With CCSD(T)//ωB97X-D3(BJ), we obtain for gaseous AsH2(NEtMe) (name: (ethylmethylamino)arsine) (remark: not checked against measurements) a vertical ionization energy of 8.41 eV. Calculations on SiBrCl adsorbed on Si-terminated TiSi2(111) (Strukturbericht C54) with rev-vdW-DF2 (remark: some starts fell apart, so it may be short-lived) yield a shortest bond from adsorbate Si to surface Ti of 2.48 Å, a shortest bond from adsorbate Si to surface Si of 2.55 Å, a Cl-Si bond length within the adsorbate of 2.10 Å and a Si-Br bond length within the adsorbate of 2.28 Å. With r²SCAN, we obtain for an extra Rh atom in hydrogenated amorphous silicon carbonitride (SiCN:H) with 39% H (charge +3, Fermi level at mid-gap, mean over cells' lowest sites) (remark: not checked against measurements; the glass is a bond-switching model) a solution energy (against bulk Rh) of 7.21 eV and a solution energy (against a free Rh atom) of 1.81 eV. Calculations on hcp-Hf symmetric tilt GB, GB plane (11-23), tilt axis [1-100] with PBEsol (remark: the same calculation in r2SCAN missed its lab check; the boundary is a wide layer) yield a grain boundary energy of 0.903 J/m². With rev-vdW-DF2 on r²SCAN+rVV10 geometries, we obtain for one Xe atom in amorphous SiO2 with one OH group to six Si (modelled as Si36O75H6) (at one cell's lowest site, centred 3.43 Å from the nearest atom of the undisturbed glass, closest contact Xe to O 3.50 Å) (remark: not checked against measurements; the glass is a bond-switching model) a solution energy (from the free gas, negative if bound) of -0.38 eV. With RPBE//rev-vdW-DF2, we obtain for SiCl(ads) on Rh(111) (1.01 nm² cell) a mean formation energy per adsorbate (1.0 per nm², against SiH4(g), HCl(g) and H2(g)) of -2.30 eV, a mean formation energy per adsorbate (3.0 per nm², against SiH4(g), HCl(g) and H2(g)) of -2.29 eV, a mean formation energy per adsorbate (4.0 per nm², against SiH4(g), HCl(g) and H2(g)) of -2.26 eV, a mean formation energy per adsorbate (5.0 per nm², against SiH4(g), HCl(g) and H2(g)) of -2.23 eV, a mean formation energy per adsorbate (6.0 per nm², against SiH4(g), HCl(g) and H2(g)) of -2.22 eV and a mean formation energy per adsorbate (7.0 per nm², against SiH4(g), HCl(g) and H2(g)) of -2.18 eV. Calculations on the gas-phase EI fragmentation SFCl + e⁻ → [SCl]⁺ + F + 2e⁻ with r²SCAN-D4//ωB97X-D3(BJ) (remark: not checked against measurements) yield a thermochemical threshold energy at 0 K of 12.95 eV. With RPBE on r²SCAN geometries, we obtain for a Ti-on-Ni substitution (Ti_Ni) in NiSi (Pnma) (remark: not checked against measurements) a solution energy (against bulk Ti and bulk Ni) of 1.19 eV. With rev-vdW-DF2//PBE0-D3(BJ), we obtain for the gas-phase reaction IrO2 → Ir + O2 (remark: not checked against measurements; spin-orbit coupling is treated only roughly) a reaction enthalpy at 298 K of 539.4 kJ/mol. With LAK on r²SCAN geometries, we obtain for an In atom (bonded to 5 O; to 6 O without the defect; 2.69 Å from the defect) at an O vacancy (charge 0; the missing O was bonded to 3 In; nearest metals In at 1.8 Å, In at 1.9 Å, In at 2.7 Å, Zn at 3.0 Å and Zn at 3.3 Å) in amorphous indium zinc oxide with an atomic In:Zn ratio of 1:1 (remark: such values missed their lab check, which had only other elements; a learned potential made the glass) a quadrupole coupling C_Q of ¹¹⁵In of 169 MHz. With r²SCAN+rVV10, we obtain for a free-standing (110)-oriented film of polar orthorhombic HfO2 (Pmn21, 8 cation layers thick) (indexed on a 3.4 × 5.1 × 3.8 Å cell, bare) (remark: not checked against measurements) a mean cation Bader charge in cation layer 1 (counted from the surface, mean of both faces) of 2.64 e, a mean cation Bader charge in cation layer 2 (counted from the surface, mean of both faces) of 2.66 e, a mean cation Bader charge in cation layer 3 (counted from the surface, mean of both faces) of 2.66 e and a mean cation Bader charge in cation layer 4 (counted from the surface, mean of both faces) of 2.66 e. Calculations on a single Mo impurity atom in a borosilicate glass of composition four B to 15 Si (charge 0, mean over cells' lowest sites) with PBEsol on r²SCAN geometries (remark: not checked against measurements; the glass is a bond-switching model) yield a solution energy (against bulk Mo) of 5.90 eV and a solution energy (against a free Mo atom) of -1.21 eV. With rev-vdW-DF2, we obtain for ZrZn22 (Fd-3m) a highest phonon frequency, without LO-TO splitting of 270 cm-1, a zero-point energy of 0.022 eV/atom and a vibrational entropy at 298 K per mole of formula units of 976.2 J/(mol K). With r²SCAN+rVV10, we obtain for polar orthorhombic Hf0.5Zr0.5O2 whose cation sites are 12.5% Al and 6.25% Ge, with 3.12% of the O sites vacant to compensate (stress-free, one quasi-random Hf13Zr13Al4Ge2O62 cell) (remark: the polar phase is strongly distorted) a mean static permittivity (at fixed strain) of 22.9, a static permittivity along the long axis a (at fixed strain) of 19.3, a static permittivity along b (at fixed strain) of 23.3 and a static permittivity along the polar axis c (at fixed strain) of 26.1. Calculations on an In-on-Be substitution (In_Be) in bromellite (BeO) (with the pure elements as reservoirs) with rev-vdW-DF2 with HSE06 band edges (remark: not converged with the cell's size; not checked against measurements) yield a formation energy with Fermi level in mid gap of 7.53 eV and a most stable charge with Fermi level in mid gap of 1 e. Calculations on a free-standing (100) film of 8 cation layers cut from tetragonal (P42/nmc) ZrO2 (indexed on a 3.6 × 3.6 × 5.2 Å cell, with 2 H2O taken up on each face per 37 Å² cell) with r²SCAN+rVV10 (remark: not checked against measurements) yield a surface stress along the cell's 5.20 Å edge (positive if tensile) of -0.90 N/m, a surface stress perpendicular to the cell's 5.20 Å edge (positive if tensile) of 3.07 N/m and a magnitude of the shear surface stress along the cell's 5.20 Å edge of 0.55 N/m.